Computed values

The neutral point defect V_In (site 6 of 6) in In₆AlP₂As₅ (P1) (28-atom supercell, referenced to the pure elements) was studied in MACE-MPA-0+D3(BJ) (machine-learned potential), where its formation enthalpy equals 2.41 eV.